Calculated properties

Compound & Space group & Method & Remark & ΔE$_{mix}$ vs. Pm-3m WO$_{3}$ and Pm-3m WS$_{3}$ [meV atom⁻¹] \\
\hline
tetragonal W$_{2}$S$_{5}$O & I4/mmm, #139 & SCAN & doubtful: it includes the strain energy of another functional's geometry & 44.63 \\